DFT results

Task: estimate the r2SCAN+rVV10 result for a surface O atom (bonded to Hf, and to Hf of the adsorbate; 0.1 Å above the adsorbate-free surface's top heavy atom) beside the adsorbed product of the step O-H* + O-Hf(MeCp)2(OMe)* → (O)2Hf(MeCp)2* + MeOH (earlier: Hf(MeCp)2Me(OMe) binds at O-H and loses Me as CH4) on hydroxylated monoclinic HfO2(-111), with 2.3 terminal OH and 2.3 bridging OH per nm² (coverage 0.76 per nm²) (remark: the product may have lower forms).
Answer: O–Hf bond length 2.01 Å and surface–adsorbate O–Hf bond length 1.93 Å